Calculations on the reaction Ta((CH3)3CN)(N(CH3)2)3(g) + 2 SiH2I2(g) → TaSi2(s) + CH3C(CH2)CH3(g) + 2 CH3NCH2(g) + 2 HCN(g) + 7/2 H2(g) + 4 HI(g) with rev-vdW-DF2 (remark: this method missed its lab check, putting depositions too far uphill) yield a ΔE_rxn (electronic) of 9.05 eV, a Δ_rG at 200 °C, p_i = 1 bar for every gas of 1.55 eV, a Δ_rG at 300 °C, p_i = 1 bar for every gas of 0.25 eV and a Δ_rG at 400 °C, p_i = 1 bar for every gas of -1.06 eV.

Calculations on the reaction NbCl5(g) + 11/2 SiHCl3(g) + H2(g) → NbSi2(s) + 7/2 SiCl4(g) + 15/2 HCl(g) with r2SCAN+rVV10//rev-vdW-DF2 (remark: this method missed its lab check, putting depositions too far uphill) yield a ΔE_rxn (electronic) of 4.01 eV, a Δ_rG at 200 °C, p_i = 1 bar for every gas of 2.10 eV, a Δ_rG at 300 °C, p_i = 1 bar for every gas of 1.72 eV and a Δ_rG at 400 °C, p_i = 1 bar for every gas of 1.34 eV.

With r2SCAN+rVV10//rev-vdW-DF2, we obtain for the reaction Ni(tmeda)Cl2(g) + 11/3 AlH3(N(CH3)3)(g) → NiAl3(s) + 2/3 AlCl3(g) + tmeda(g) + 11/3 N(CH3)3(g) + 11/2 H2(g) (tmeda: tetramethylethylenediamine) (remark: this method missed its lab check, putting depositions too far uphill) a ΔE_rxn (electronic) of -2.18 eV, a Δ_rG at 200 °C, p_i = 1 bar for every gas of -6.22 eV, a Δ_rG at 300 °C, p_i = 1 bar for every gas of -6.99 eV and a Δ_rG at 400 °C, p_i = 1 bar for every gas of -7.77 eV.

Calculations on the reaction Ru(MeCp)2(g) + 24 O3(g) → Ru(s) + 12 CO2(g) + 7 H2(g) + 24 O2(g) with optB88-vdW//rev-vdW-DF2 (remark: this method missed its lab check, putting depositions too far uphill) yield a ΔE_rxn (electronic) of -80.39 eV, a Δ_rG at 200 °C, p_i = 1 bar for every gas of -92.88 eV, a Δ_rG at 300 °C, p_i = 1 bar for every gas of -95.32 eV and a Δ_rG at 400 °C, p_i = 1 bar for every gas of -97.73 eV.

With RPBE//rev-vdW-DF2, we obtain for the reaction Co(CH2CHCH2)(CO)3(g) + AlH(CH3)2(g) → CoAl(s) + 5/2 C2H2(g) + 3 CO(g) + 7/2 H2(g) (remark: this method missed its lab check, putting depositions too far uphill) a ΔE_rxn (electronic) of 6.94 eV, a Δ_rG at 200 °C, p_i = 1 bar for every gas of 1.86 eV, a Δ_rG at 300 °C, p_i = 1 bar for every gas of 0.98 eV and a Δ_rG at 400 °C, p_i = 1 bar for every gas of 0.09 eV.

Calculations on the reaction Ni(Me-amd)2(g) + SiH2I2(g) → NiSi(s) + 2 HMe-amd(g) + I2(g) (HMe-amd: N,N'-dimethylacetamidine, Me-amd: N,N'-dimethylacetamidinate) with optB88-vdW//rev-vdW-DF2 (remark: this method missed its lab check, putting depositions too far uphill) yield a ΔE_rxn (electronic) of -0.94 eV, a Δ_rG at 200 °C, p_i = 1 bar for every gas of -1.36 eV, a Δ_rG at 300 °C, p_i = 1 bar for every gas of -1.47 eV and a Δ_rG at 400 °C, p_i = 1 bar for every gas of -1.59 eV.

Calculations on the reaction 2 Ni(Me-amd)2(g) + SiH3Cl(g) → Ni2Si(s) + 3 HMe-amd(g) + CH3NCCH2(g) + HCN(g) + H2(g) + HCl(g) (HMe-amd: N,N'-dimethylacetamidine, Me-amd: N,N'-dimethylacetamidinate) with optB88-vdW//rev-vdW-DF2 (remark: this method missed its lab check, putting depositions too far uphill) yield a ΔE_rxn (electronic) of 0.37 eV, a Δ_rG at 200 °C, p_i = 1 bar for every gas of -2.62 eV, a Δ_rG at 300 °C, p_i = 1 bar for every gas of -3.20 eV and a Δ_rG at 400 °C, p_i = 1 bar for every gas of -3.78 eV.

With r2SCAN+rVV10//rev-vdW-DF2, we obtain for the reaction 3/2 Al(C2H5)3(g) + 1/2 [RhCl(CO)2]2(g) → RhAl(s) + 1/2 Al(C2H5)Cl2(g) + 2 C2H4(g) + 2 C2H6(g) + 2 CO(g) (remark: this method missed its lab check, putting depositions too far uphill) a ΔE_rxn (electronic) of -1.38 eV, a Δ_rG at 200 °C, p_i = 1 bar for every gas of -4.35 eV, a Δ_rG at 300 °C, p_i = 1 bar for every gas of -4.93 eV and a Δ_rG at 400 °C, p_i = 1 bar for every gas of -5.48 eV.

Calculations on the reaction 8/3 RhAl(s) + Rh(acac)(CO)2(g) → 4/3 Al2O3(s) + 11/3 Rh(s) + 21/4 C(s) + 7/4 CH4(g) (acac: acetylacetonate) with optB88-vdW//rev-vdW-DF2 (remark: this method missed its lab check, putting depositions too far uphill) yield a ΔE_rxn (electronic) of -11.25 eV, a Δ_rG at 200 °C, p_i = 1 bar for every gas of -10.84 eV, a Δ_rG at 300 °C, p_i = 1 bar for every gas of -10.73 eV and a Δ_rG at 400 °C, p_i = 1 bar for every gas of -10.62 eV.

Calculations on the reaction RhCp(CO)2(g) + 17/6 H2(g) → Rh(s) + 2/3 CpH(g) + 2 CO(g) + 5/3 CH4(g) with optB88-vdW//rev-vdW-DF2 (remark: this method missed its lab check, putting depositions too far uphill) yield a ΔE_rxn (electronic) of -0.73 eV, a Δ_rG at 200 °C, p_i = 1 bar for every gas of -0.94 eV, a Δ_rG at 300 °C, p_i = 1 bar for every gas of -1.05 eV and a Δ_rG at 400 °C, p_i = 1 bar for every gas of -1.15 eV.

With r2SCAN+rVV10//rev-vdW-DF2, we obtain for the reaction NiCp2(g) + 4 SiH3Cl(g) → NiSi2(s) + 2 CpH(g) + 2 SiCl2(g) + 5 H2(g) (remark: this method missed its lab check, putting depositions too far uphill) a ΔE_rxn (electronic) of 1.36 eV, a Δ_rG at 200 °C, p_i = 1 bar for every gas of -1.06 eV, a Δ_rG at 300 °C, p_i = 1 bar for every gas of -1.54 eV and a Δ_rG at 400 °C, p_i = 1 bar for every gas of -2.01 eV.

Calculations on the reaction 10/3 RhAl(s) + [RhCl(CO)2]2(g) → 4/3 Al2O3(s) + 2/3 AlCl3(s) + 16/3 Rh(s) + 4 C(s) with optB88-vdW//rev-vdW-DF2 (remark: this method missed its lab check, putting depositions too far uphill) yield a ΔE_rxn (electronic) of -12.07 eV, a Δ_rG at 200 °C, p_i = 1 bar for every gas of -10.10 eV, a Δ_rG at 300 °C, p_i = 1 bar for every gas of -9.71 eV and a Δ_rG at 400 °C, p_i = 1 bar for every gas of -9.32 eV.

With RPBE//rev-vdW-DF2, we obtain for the reaction 3 Ir(EtCp)(cod)(g) + 10 SiH3Cl(g) → Ir3Si5(s) + 3 cyclo[C(CHCH3)CHCHCHCH](g) + 3 CHCCCH(g) + 5 SiCl2(g) + 6 C2H2(g) + 51/2 H2(g) (cod: 1,5-cyclooctadiene) (remark: this method missed its lab check, putting depositions too far uphill) a ΔE_rxn (electronic) of 29.89 eV, a Δ_rG at 200 °C, p_i = 1 bar for every gas of 5.61 eV, a Δ_rG at 300 °C, p_i = 1 bar for every gas of 1.37 eV and a Δ_rG at 400 °C, p_i = 1 bar for every gas of -2.92 eV.

Calculations on PtCl2(CO)2(g) + 4 SiH3Cl(g) → PtSi(s) + 3 SiCl2(g) + 2 CO(g) + 6 H2(g) with RPBE//rev-vdW-DF2 (remark: this method missed its lab check, putting depositions too far uphill) yield a ΔE_rxn (electronic) of 2.43 eV, a Δ_rG at 200 °C, p_i = 1 bar for every gas of -1.62 eV, a Δ_rG at 300 °C, p_i = 1 bar for every gas of -2.37 eV and a Δ_rG at 400 °C, p_i = 1 bar for every gas of -3.13 eV.

Calculations on the reaction Co(iPr-dad)2(g) + 2 SiH4(g) → CoSi2(s) + 4 CH3CHCH2(g) + 4 HCN(g) + 6 H2(g) (iPr-dad: 1,4-diisopropyl-1,4-diazabutadiene) with rev-vdW-DF2 (remark: this method missed its lab check, putting depositions too far uphill) yield a ΔE_rxn (electronic) of 6.35 eV, a Δ_rG at 200 °C, p_i = 1 bar for every gas of -2.81 eV, a Δ_rG at 300 °C, p_i = 1 bar for every gas of -4.47 eV and a Δ_rG at 400 °C, p_i = 1 bar for every gas of -6.14 eV.

With optB88-vdW//rev-vdW-DF2, we obtain for the reaction 19/12 TiSi2(s) + TiCpCl3(g) → 19/6 SiC(s) + 11/6 TiC(s) + 3/4 TiCl4(g) + 5/2 H2(g) (remark: this method missed its lab check, putting depositions too far uphill) a ΔE_rxn (electronic) of -2.83 eV, a Δ_rG at 200 °C, p_i = 1 bar for every gas of -4.38 eV, a Δ_rG at 300 °C, p_i = 1 bar for every gas of -4.57 eV and a Δ_rG at 400 °C, p_i = 1 bar for every gas of -4.77 eV.

Calculations on the reaction 5/16 Mo3Si(s) + SiHCl3(g) → 3/16 Mo5Si3(s) + 3/4 SiCl4(g) + 1/2 H2(g) with r2SCAN+rVV10//rev-vdW-DF2 (remark: not checked against measurements) yield a ΔE_rxn (electronic) of -0.19 eV, a Δ_rG at 200 °C, p_i = 1 bar for every gas of -0.27 eV, a Δ_rG at 300 °C, p_i = 1 bar for every gas of -0.28 eV and a Δ_rG at 400 °C, p_i = 1 bar for every gas of -0.29 eV.

With r2SCAN+rVV10//rev-vdW-DF2, we obtain for the reaction Mo(N(CH3)2)4(g) + 8/7 HCHO(g) → Mo(s) + 24/7 HN(CH3)2(g) + 4/7 HCN(g) + 8/7 CO(g) + 4/7 CH3(g) (remark: this method missed its lab check, putting depositions too far uphill) a ΔE_rxn (electronic) of 0.92 eV, a Δ_rG at 200 °C, p_i = 1 bar for every gas of -1.83 eV, a Δ_rG at 300 °C, p_i = 1 bar for every gas of -2.38 eV and a Δ_rG at 400 °C, p_i = 1 bar for every gas of -2.92 eV.

Calculations on the reaction MoF6(g) + 7/2 SiH4(g) → MoSi2(s) + 3/2 SiF4(g) + 7 H2(g) with RPBE//rev-vdW-DF2 (remark: this method missed its lab check, putting depositions too far uphill) yield a ΔE_rxn (electronic) of -7.21 eV, a Δ_rG at 200 °C, p_i = 1 bar for every gas of -9.26 eV, a Δ_rG at 300 °C, p_i = 1 bar for every gas of -9.65 eV and a Δ_rG at 400 °C, p_i = 1 bar for every gas of -10.06 eV.

With RPBE//rev-vdW-DF2, we obtain for the reaction 3/2 MoSi2(s) + MoOCl4(g) → 1/2 Mo5Si3(s) + 1/2 SiO2(s) + SiCl4(g) (remark: this method missed its lab check, putting depositions too far uphill) a ΔE_rxn (electronic) of -3.07 eV, a Δ_rG at 200 °C, p_i = 1 bar for every gas of -2.92 eV, a Δ_rG at 300 °C, p_i = 1 bar for every gas of -2.89 eV and a Δ_rG at 400 °C, p_i = 1 bar for every gas of -2.87 eV.

With rev-vdW-DF2, we obtain for the reaction IrH(PF3)4(g) + 2 SiH2I2(g) → IrSi(s) + SiI4(g) + 4 PF3(g) + 5/2 H2(g) (remark: this method missed its lab check, putting depositions too far uphill) a ΔE_rxn (electronic) of 0.48 eV, a Δ_rG at 200 °C, p_i = 1 bar for every gas of -2.77 eV, a Δ_rG at 300 °C, p_i = 1 bar for every gas of -3.38 eV and a Δ_rG at 400 °C, p_i = 1 bar for every gas of -3.98 eV.

Calculations on the reaction 5 NbF5(g) + 37/4 SiHCl3(g) + 37/4 H2(g) → Nb5Si3(s) + 25/4 SiF4(g) + 111/4 HCl(g) with optB88-vdW//rev-vdW-DF2 (remark: this method missed its lab check, putting depositions too far uphill) yield a ΔE_rxn (electronic) of 9.73 eV, a Δ_rG at 200 °C, p_i = 1 bar for every gas of 3.73 eV, a Δ_rG at 300 °C, p_i = 1 bar for every gas of 2.48 eV and a Δ_rG at 400 °C, p_i = 1 bar for every gas of 1.24 eV.

Calculations on the reaction TiBr4(g) + SiCl4(g) + 4 H2(g) → TiSi(s) + 4 HBr(g) + 4 HCl(g) with rev-vdW-DF2 (remark: this method missed its lab check, putting depositions too far uphill) yield a ΔE_rxn (electronic) of 6.29 eV, a Δ_rG at 200 °C, p_i = 1 bar for every gas of 4.76 eV, a Δ_rG at 300 °C, p_i = 1 bar for every gas of 4.45 eV and a Δ_rG at 400 °C, p_i = 1 bar for every gas of 4.15 eV.

Calculations on the reaction Ru(dmbd)(CO)3(g) → Ru(s) + 5 C(s) + 3/2 CO2(g) + 5/2 CH4(g) (dmbd: 2,3-dimethylbutadiene) with optB88-vdW//rev-vdW-DF2 (remark: this method missed its lab check, putting depositions too far uphill) yield a ΔE_rxn (electronic) of -3.24 eV, a Δ_rG at 200 °C, p_i = 1 bar for every gas of -4.90 eV, a Δ_rG at 300 °C, p_i = 1 bar for every gas of -5.21 eV and a Δ_rG at 400 °C, p_i = 1 bar for every gas of -5.51 eV.